{"compound": "Ba3Bi2S4Te2", "space_group": "R-3m", "method": "HSE06", "calculated least direct gap [eV]": 1.18}
{"compound": "MgSi12O24", "space_group": "P1", "system": "no spin", "method": "r2SCAN", "calculated least direct gap [eV]": 3.50}
{"compound": "Be2Te3Zn", "space_group": "Cc", "method": "HSE06", "calculated least direct gap [eV]": 3.14, "calculated band gap with spin-orbit coupling [eV]": 2.46}
{"compound": "In2S4Te", "space_group": "I4/m", "method": "HSE06", "calculated least direct gap [eV]": 2.71}
{"compound": "RbCa2Ta3O10", "space_group": "P4/mmm", "method": "HSE06", "calculated least direct gap [eV]": 4.16, "density [g/cm³]": 6.24, "energy above competing phases [meV/atom]": 35}
{"compound": "P3Sr", "space_group": "C2/m", "method": "HSE06", "calculated least direct gap [eV]": 0.92, "calculated band gap with spin-orbit coupling [eV]": 0.92}
{"compound": "Al4Ga2O9", "space_group": "C2/m", "method": "HSE06", "calculated least direct gap [eV]": 5.63, "calculated band gap with spin-orbit coupling [eV]": 5.53}
{"compound": "BaMo3O10", "space_group": "P2_1/c", "method": "HSE06", "calculated least direct gap [eV]": 3.91, "density [g/cm³]": 4.88, "energy above competing phases [meV/atom]": 18}